Within PBE+D3(BJ), Ca₂GeHg₃ (R3̄m) is found to have a volume of 24 Å³ per atom. Within PET-OMat-S (machine-learned potential), ZrNbCN (P4/mmm) is found to have a volume of 12 Å³ per atom. Within SevenNet-0 (machine-learned potential), In3Ga2P3As2 (Imm2) (-1.5% biaxial strain in the (010) plane) is found to have a volume of 25 Å³ per atom. AgCuAu (I4mm) (at 16 GPa) was studied in r2SCAN, where its volume equals 14 Å³ per atom.